Calculated properties

[r2SCAN] GaP:Zn (F-43m, N_Zn = 3.9×10²⁰ cm⁻³, 1.56% of Ga sites), neutral dopants arranged periodically, fixed undoped r2SCAN cell, without spin-orbit interaction (remark: not checked against measurements): energy separation of the L valley from the lowest conduction band minimum in the undoped crystal = 0.184 eV, doping-induced shift of the L valley relative to the conduction band edge = -0.004 eV, Γ-valley energy relative to the conduction band minimum in the undoped host = 0.486 eV, doping-induced change in the conduction valley offset E_Γ − E_c = -0.006 eV
[LAK on r²SCAN geometries] crystalline AlSb (F-43m) containing 6.25 Se_Sb impurities per hundred Sb sites (1.1×10²¹ cm⁻³), periodic dopant array, charge state q = 0, cell fixed to the undoped r2SCAN+rVV10 lattice, no SOC (remark: not checked against measurements): energy separation of the L valley from the lowest conduction band minimum in the undoped crystal = 0.216 eV, doping-induced shift of the L valley relative to the conduction band edge = -0.033 eV, Γ-valley energy relative to the conduction band minimum in the undoped host = 0.706 eV
[TASK on r²SCAN geometries] GaSb (F-43m) with Sn on 1.56% of the Ga sites (2.7×10²⁰ cm⁻³), periodic array of neutral dopants, at the undoped r2SCAN+rVV10 lattice, no spin-orbit coupling (remark: not checked against measurements): energy separation of the L valley from the lowest conduction band minimum in the undoped crystal = 0.217 eV, doping-induced shift of the L valley relative to the conduction band edge = 0.016 eV, energy separation of the Δ valley at 0.81 ΓX from the conduction band edge in the undoped material = 0.670 eV, doping-induced change in the Δ-valley energy (k = 0.81 ΓX) relative to the conduction band edge = -0.013 eV
[r2SCAN] GaP:Zn (F-43m, N_Zn = 7.7×10²⁰ cm⁻³, 3.12% of Ga sites), neutral dopants arranged periodically, fixed undoped r2SCAN cell, without spin-orbit interaction (remark: not checked against measurements): energy separation of the L valley from the lowest conduction band minimum in the undoped crystal = 0.184 eV, doping-induced shift of the L valley relative to the conduction band edge = -0.007 eV, Γ-valley energy relative to the conduction band minimum in the undoped host = 0.486 eV, doping-induced change in the conduction valley offset E_Γ − E_c = 0.002 eV